amorphous ZrO2, one H2O molecule / rev-vdW-DF2 on r2SCAN+rVV10 geometries (remark: not checked against measurements; a learned potential made the glass; for the intact gas, which may also react with the glass) / solution energy at the lowest site (from the free gas, negative if bound, median over 5 cells) -0.70 eV